1. Fe$_6$Mn (space group C2/m), +3% strain applied along the [010] axis: DFT (PBEsol) (remark: not the ground state; doubtful) longest Fe bond length in the first coordination shell 2.484 Å, average strain perpendicular to the loading direction -0.142 %
2. C$_5$H$_7$Br$_2$N$_5$ (space group Pnma), keeping the C$_5$H$_7$Cl$_2$N$_5$ lattice: HSE06+D3 computed energy gap 3.58 eV
3. BaCrF6 (space group R-3m), spins ferromagnetic: HSEsol maximum site-projected spin moment 2.008 Bohr magnetons
4. GeS$_2$ (space group P4$_2$/nmc), under uniaxial strain of +3% in the [001] direction, other dimensions fixed: rVV10 strain energy 1.565 meV atom⁻¹, uniaxial normal stress (compression negative) 0.815 GPa